Computed values

formula  case  method  remark  result
fluorinated anatase TiO2(101), with 5.2 terminal F and 5.2 bridging F per nm²  etch step *TiF2 + *O + HF(g) + HF(g) → *TiF2-F + *O-H + HF(g) (HF splitting its H-F bond over TiF2 and O, with a second HF as the proton's relay), 1.16 nm² cell  transition-state theory on HSE06-D3(BJ)//r²SCAN+rVV10  not checked against measurements  decadic logarithm of the barrier-crossing rate constant in s⁻¹ from the adsorbed state at 25 °C -12.0; decadic logarithm of the barrier-crossing rate constant in s⁻¹ from the adsorbed state at 250 °C -2.2; decadic logarithm of the barrier-crossing rate constant in s⁻¹ from the adsorbed state at 600 °C 2.9
loss of one H atom from adsorbed CNH to the surface, forming CN* and H*, on Si-terminated WSi2(112) in the tetragonal phase  -  harmonic transition-state theory on rev-vdW-DF2  this method missed its lab check on barriers; the surface itself rearranges  log10 of the rate constant of the forward reaction in s⁻¹ at 200 °C 4.0; log10 of the rate constant of the forward reaction in s⁻¹ at 300 °C 5.9; log10 of the rate constant of the forward reaction in s⁻¹ at 400 °C 7.2
amorphous Al2O3 with a surface fluorine density of 7.2 nm⁻²  surface Al atom (bonded to F and 4 O, and to F of the adsorbate; 1.8 Å below the adsorbate-free surface's top heavy atom) beside intact adsorbed MoF6, coverage 0.90 per nm²  PBEsol ΔSCF on r²SCAN+rVV10 geometries  its lab check passed, but had no case like this; one small patch, and a learned potential made the glass; the surface is metastable, as it has a lower form; at best metastable, as a reacted form is lower  ΔEB(Al 2p3/2) relative to the substrate line 0.76 eV
beta-silicon nitride  Y replacing Si, charge -1  HSE06 (partly with r²SCAN force constants) + T-matrix  not checked against measurements; the defect's scattering is probably a little low; a weak resonance can come from the cell's size; this method makes the pure crystal's conductivity far too high  phonon-scattering resonance frequency f_res 2.7 THz